DFT results

monoclinic niobium diphosphide in #12, (110) face, 12.0 Å thick film / DFT (PBEsol) / theoretical electronic band gap: 0.00 eV